First-principles data

the orthorhombic ZrSSe (110) surface (Imma) (film 5.3 angstroms in thickness) was studied in r²SCAN, where its theoretical Eg equals 1.43 eV. As measured, ZrSSe (P-3m1) has a band gap of 1.46 eV (single crystal, n-type, approximate). Within PBE, Sn4Ge3 (C2/m) is found to have a unit cell dimension a of 13.47 Å, a b of 4.366 Å, a lattice parameter c of 6.737 Å, a calculated density of 6.453 g cm⁻³, an avg. NN distance rNN of 2.919 Å and a β (conventional cell) of 115.8 °.